First-principles data

[r²SCAN+rVV10] parallel-plate capacitor of wurtzite-type Al0.67Sc0.33N(0001) with both Al(111) plates grounded, 8 cation planes thick, ordered alloy with zigzag chains of the rarer cation, fcc Al strained to fit the film, abrupt single-domain model, with 1/3 N removed and 1/3 O added for each outermost cation at its top interface, polarized away from the top interface, at the interface that the polarization points toward (remark: not checked against measurements): contact density N/A for Al(film)–Al(electrode) pairs = 3.6 per nm², length of the closest film–electrode Al···Al contact = 2.73 Å, mean separation of contacting Al atoms, one in the film and one in the electrode = 2.73 Å, number of contacts from film Sc to electrode Al, normalized by interface area = 10.9 per nm², closest Sc(film)···Al(electrode) contact = 3.05 Å, average length of interfacial contacts between Sc atoms of the film and Al atoms of the electrode = 3.13 Å
[r²SCAN] Si2CN4 (Aea2), interstitial Na: Bader charge of the Na atom in charge state +1 = 0.89 e
[HSE06] Zn/O co-substituted wurtzite Al0.67Sc0.33N (8.33% of cation sites Zn, 8.33% of anion sites O), stress-free, one quasi-random Al28Sc16Zn4N44O4 cell: static dielectric constant perpendicular to c at fixed strain = 9.24, static dielectric constant along c at fixed strain = 16.13
[r²SCAN+rVV10] a free-standing (011) film of 8 cation layers cut from monoclinic (P21/c) Hf0.5Zr0.5O2, Hf and Zr in alternate planes, at -3% biaxial strain, bare (remark: not checked against measurements): average metal–oxygen bond distance for O bonded to 2 cations on the side with the higher vacuum level = 1.98 Å, mean Bader charge on O atoms coordinated to 2 cations on the higher-vacuum-level face = -1.23 e, average metal–oxygen bond distance for O bonded to 3 cations on the side with the higher vacuum level = 2.12 Å, mean Bader charge on O atoms coordinated to 3 cations on the higher-vacuum-level face = -1.32 e
[r²SCAN] amorphous In-Ga-Zn oxide (In:Ga:Zn = 2:1:1), Ga atom (with a share of the trapped electrons; neighbours O at 1.88, 1.89 and 1.99 Å; nearest metal In at 2.80 Å; 1.66 Å from the defect) at an O vacancy (charge 0; the missing O was bonded to 2 In, 1 Ga and 1 Zn; nearest metals Ga at 1.7 Å, In at 2.0 Å, In at 2.2 Å, Zn at 2.2 Å and Zn at 3.1 Å) (remark: a learned potential made the glass; it may ionize in a larger cell): change in s-orbital occupation in the atomic sphere relative to the same atom in the defect-free structure = 0.10
[PBEsol (partly with r²SCAN force constants) + T-matrix and Boltzmann transport] zinc-blende AlAs (F-43m), Si on As's site, charge -1, no free-carrier scattering, 1e20 defects/cm³ (remark: the same calculation in r2SCAN missed its lab check on dopants that give free carriers): phonon thermal conductivity at room temperature with the defect's mass mismatch but unchanged force constants = 51.4 W/(m K)
[rev-vdW-DF2] SiBr3Cl adsorbed on Si-terminated ZrSi2(021) (axes c < a < b): ΔE_ZPE,ads = 0.01 eV, net atoms-in-molecules (AIM) charge of the adsorbate = -0.06 e, adsorption-induced work function shift Δφ for a surface area of 0.92 nm² per adsorbate = -0.30 eV, highest unscaled harmonic adsorbate frequency ω_max = 561 cm^-1
[r²SCAN+rVV10] otherwise pristine 2×1-reconstructed silicon (001) surface, band of the Ge-H stretch of GeH bonded to Ge and two Si (one mode per cell) at the reacting site before the step Cl* + H* → HCl(g) (at the two atoms of one dimer (Ge-Cl and Ge-H)), 2.4 nm² cell (remark: not checked against measurements; this method's intensities are noisy on Si and Ge, and weak ones by twofold or more): infrared intensity I⊥ (per cell, field perpendicular to the surface plane) = 14 km/mol
[r²SCAN on r²SCAN+rVV10 geometries] a-InGaZnO4 functionalized with OH at 6.9 groups/nm², surface O atom (bonded to Ga, and to Si of the adsorbate; 1.0 Å below the adsorbate-free surface's top heavy atom) beside reacted SiCl4 (split into Cl3Si (on O) and Cl (on Ga)), coverage 0.86 per nm² (remark: one small patch, and a learned potential made the glass; the surface is metastable, as it has a lower form; other products may be lower): atoms-in-molecules (AIM) charge on O in the ground state = -1.50 e, final-state Bader charge of O, including the core-hole charge = -0.87 e
[r²SCAN+rVV10] H-terminated Si(001)-(2×1) slab with both in-plane lattice constants changed by −1.5%, neutral Sn atom on Si's site, 2.29 nm² cell: change in the cell's outward dipole (with Sn in the top atomic layer, from the slab with Sn in the ninth atomic layer) = 0.01 e Å, change in the cell's outward dipole (with Sn in the second atomic layer, from the slab with Sn in the ninth atomic layer) = 0.02 e Å, change in the cell's outward dipole (with Sn in the third atomic layer (between the dimer rows), from the slab with Sn in the ninth atomic layer) = 0.02 e Å, change in the cell's outward dipole (with Sn in the third atomic layer (under a dimer row), from the slab with Sn in the ninth atomic layer) = -0.02 e Å, change in the cell's outward dipole (with Sn in the fourth atomic layer (between the dimer rows), from the slab with Sn in the ninth atomic layer) = 0.01 e Å, change in the cell's outward dipole (with Sn in the fourth atomic layer (under a dimer row), from the slab with Sn in the ninth atomic layer) = -0.01 e Å
[transition-state theory on RPBE//r²SCAN+rVV10] clean Si(001)-2x1 with its in-plane lattice constant changed by +1.5%, reaction P (second layer) + Si (top layer) → P (top layer) + Si (second layer) (direct exchange between the top two layers; the two bonded atoms swap places directly, with no adatom or vacancy to help), 2.44 nm² cell (remark: not checked against measurements; a bare dimer is flat rather than buckled in some state; a higher saddle may lie on the way; its electronic state is in doubt; on this stretched face a flat dimer may be lower): log10[k(400 °C)/s⁻¹] = 3.3, log10[k(600 °C)/s⁻¹] = 5.6, log10[k(800 °C)/s⁻¹] = 7.0, log10[k(1000 °C)/s⁻¹] = 8.0
[RPBE on rescaled r²SCAN geometries] cubic rhodium aluminide (Pm-3m, #221), freestanding 3.13 nm (100) film, 21 atomic layers, both faces Al-terminated, 300 K, current along [010] (remark: not checked against measurements): G_ball/W (ΔEF = -0.2 eV) = 18.7 G₀/nm, G_ball/W (ΔEF = -0.1 eV) = 20.1 G₀/nm, G_ball/W (ΔEF = +0.1 eV) = 24.8 G₀/nm, G_ball/W (ΔEF = +0.2 eV) = 27.9 G₀/nm
[r²SCAN] amorphous indium gallium zinc oxide with an atomic ratio of In:Ga:Zn = 1:3:6, O atom (neighbours Ga at 1.85 Å (which has 4 O), Zn at 1.93 Å (4 O), Zn at 1.96 Å (4 O); 2.81 Å from the defect) at interstitial H (charge -1; as H on metal; nearest metals Ga at 1.6 Å, Ga at 2.3 Å, Zn at 2.6 Å, Zn at 3.1 Å and Zn at 3.3 Å) (remark: not checked against measurements; a learned potential made the glass; usually not the lowest form at this charge; without the cell's charged background, about 0.2 eV higher per unit of positive charge; with the core hole its sign may differ): initial-state O 1s core-level binding energy shift relative to the O average in the defect-free film = -0.10 eV, defect-induced initial-state shift in the O 1s binding energy of the same atom = -0.50 eV
[HSE06 on r²SCAN geometries] amorphous In-Ga-Zn oxide (In:Ga:Zn = 5:1:6), In atom (bonded to 7 O at 2.10 to 2.59 Å), defect-free, quenched sample 2 (remark: such values missed their lab check, which had only other elements; a learned potential made the glass): C_Q (e²qQ/h) of ¹¹⁵In = -194 MHz
[scalar-relativistic r²SCAN] an isolated pair of neutral Ru and Ag atoms, lowest electronic state found, positive if the Ag end is positive: dipole moment at a separation of 2.4 Å = -0.53 D
[rev-vdW-DF2] cyclo[C(CH3)(SiCl)CHCHCHCH] adsorbate on PtSi(011) with Si termination (axes b < a < c) (remark: the surface itself rearranges): net atoms-in-molecules (AIM) charge of the adsorbate = -0.79 e, adsorption-induced work function shift Δφ for a surface area of 1.58 nm² per adsorbate = -0.41 eV, highest unscaled harmonic adsorbate frequency ω_max = 3095 cm^-1
[HSE06] β-Si3N4 (P63/m), O on N's site next to Si on N's site, in its lowest form at each charge (remark: the supercell may bias an open shell's anisotropy; a charge isn't stable at this strain; not checked against measurements): defect level E(-1/-2) − Ev, (001) biaxial strain of +2% = 3.848 eV
[B3LYP-D4/C-PCM] the aqueous cleavage of the Al-O bond of Al(OH)2(H2O)-OAl(OH)2(H2O) (a cluster model of Al2O3) by H2PO4⁻, 3 further explicit waters, etchant at 1 mol/L, a path on which the metal first binds the new group (remark: this method missed its lab check; the metal has fewer neighbors than in many solids, so may react far more easily than its film; the metal may hold too few waters; ωB97M-V's barriers on metals are below measured ones; forms with a further bridge, which can be much lower, were left out): increase in Gibbs energy at 25 °C across the pair of points setting the barrier in ωB97M-V = 45.0 kJ/mol
[HSE06 on r²SCAN geometries] added Mg atom in a-SiN:H (H content 20 at.%), Fermi level at mid-gap (remark: not checked against measurements; the glass is a bond-switching model; no lower charge was tried; the guest binds to a flaw of the glass in some cells): most stable charge state = 0.00 e
[r²SCAN-D4//ωB97X-D3(BJ)] gas-phase reaction HfCpCl3 + C6H5OH → Hf(OC6H5)CpCl2 + HCl, second reactant: a molecular model of a phenolic hydroxyl; surface modeled: an oxidised carbon mask, or a resist (remark: not checked against measurements): activation enthalpy at 298 K relative to the separated reactants on the singlet surface = 14.5 kJ/mol
[ωB97M-V/SMD//B3LYP-D4 with no outer waters] aqueous conversion of [PbF(H2O)3]⁺ (distorted seesaw, singlet) to [PbF(H2O)2]⁺ (trigonal pyramidal, singlet), balanced by liquid water (remark: not checked against measurements): Gibbs energy change under standard-state conditions at 25 °C = -0.1 kJ/mol
[HSE06] alpha-quartz GeO2 (P3121), N on O's site, charge +1, spin 1, about C1 symmetry, nucleus: N with 2 Ge at 1.93 to 1.95 Å, part of the defect and with the most spin (remark: a lower, rearranged state exists): a_iso(¹⁴N) = 30.7 MHz, ¹⁴N anisotropic hyperfine constant b (A∥ = a + 2b) = -22.2 MHz, CQ(¹⁴N) = -3.61 MHz, asymmetry parameter η = 0.05, Voronoi spin population of the atom = 1.839 electrons, PAW-sphere s spin population of the atom = 0.046 electrons
[r²SCAN] wurtzite GaN with 33.3% Zn and 16.7% Nb on the cation sublattice, stress-free, one quasi-random Ga24Zn16Nb8N48 cell (remark: not checked against measurements): unit-cell dimension a = 3.267 Å, c = 5.221 Å
[RPBE on r²SCAN geometries] cubic elemental silver (Fm-3m, #225), Zr_Ag at the unstable stacking fault along the 1/6[11-2] slip path on (111) (remark: not checked against measurements): ΔE_seg (site adjacent to the fault plane, nearest position, negative = segregation favored) = 0.013 eV, ΔE_seg (most favorable site near the fault, negative = segregation favored) = 0.000 eV
[CCSD(T)//ωB97X-D3(BJ)] gas-phase dissociative electron attachment e⁻ + AlMe2(O2CH) → AlMe(O2CH) + CH3⁻ (remark: not checked against measurements): 0 K thermochemical limit for the reaction = 3.65 eV
[PBEsol] brookite TiO2 with 2 Gd substituting for Ti and 1 O vacancy per 8 formula units, lowest arrangement found, stress-free (remark: the same calculation in r2SCAN+rVV10 missed its lab check; the brookite cell is partly reconstructed; these methods wrongly put other TiO2 phases below rutile; the brookite cell's phonons weren't tested): energy with the rutile phase taken as zero = -171.4 meV per formula unit
[r²SCAN+rVV10] TiO2 in the anatase structure, (112) film at -0.5% biaxial strain, space group C2/c, the ideal anatase cell's axes a ≤ b (remark: this method missed its lab check; r2SCAN+rVV10 missed a lab check of how strain shifts anatase's soft mode): soft-mode wavenumber along a = 240 cm^-1, wavenumber of the soft transverse optical phonon polarised along b = 240 cm^-1, ω_soft (E ∥ c) = 343 cm^-1, a-axis soft-mode contribution normalized to the a-axis ionic dielectric constant = 0.42, Δε_soft/ε_ion along b = 0.42, Δε_soft/ε_ion along c = 1
[r²SCAN] amorphous indium gallium zinc oxide with an atomic ratio of In:Ga:Zn = 2:2:1, O atom (bonded to 2 In and 1 Ga; 2.74 Å from the defect) at interstitial H (charge -1; as a hydroxyl; nearest metals Zn at 2.5 Å, In at 2.6 Å, In at 2.6 Å, Zn at 2.9 Å and Ga at 3.0 Å) (remark: not checked against measurements; a learned potential made the glass; metals trap two of the electrons, and in HSE06 such forms are almost never as stable as charge +1; includes a lasting rearrangement of the glass; without the cell's charged background, about 0.2 eV higher per unit of positive charge; with the core hole its sign may differ): initial-state O 1s core-level binding energy shift relative to the O average in the defect-free film = -0.29 eV, defect-induced initial-state shift in the O 1s binding energy of the same atom = -0.01 eV
[HISS] an O vacancy near the interface of monoclinic HfO2(001) on amorphous SiO2, 3.4 Å into the monoclinic HfO2 from interface 1, at a site bonded to 3 Hf (remark: one site in one model; a nearby site is lower; a lower state of another sort isn't counted; the same calculation in HSE06 missed its lab check): defect effective U parameter centered on charge state 0 = 1.47 eV
[HSE06] a regular Hf-O bond near the interface of amorphous HfO2 on amorphous InGa3Zn2O8, 3.0 Å into the amorphous HfO2 from interface 1, total charge 0, reaction: Hf-O + H2 → Hf-H + H-O (remark: one path at one site in one model; the reactants have a lower arrangement; not checked against measurements): energy of the initial state with respect to the neutral site plus free H2 = 1.32 eV
[harmonic transition-state theory on RPBE//rev-vdW-DF2] BHCl2(ads) → BCl2(ads) + H(ads) on the Co(0001) surface: lg(k_fwd/s⁻¹) at 200 °C = 11.6, lg(k_fwd/s⁻¹) at 300 °C = 12.0, lg(k_fwd/s⁻¹) at 400 °C = 12.3, log10 of the reverse rate constant in s⁻¹ at 300 °C, per site at unit coverages = 12.4, log10 of the reactive sticking coefficient at 300 °C = -0.5
[r²SCAN+rVV10] one Sb atom on free-standing pristine graphene, at the transition state for passing through: distance from the sheet's mid-plane = 0.49 Å, q_Bader(Sb) = 1.58 e, Hirshfeld-partitioned spin magnetization on Sb = 0.03 μB, net magnetic moment (spin) = 1 μB, r_min(Sb–C) = 1.99 Å, energy penalty for distorting the sheet = 15.11 eV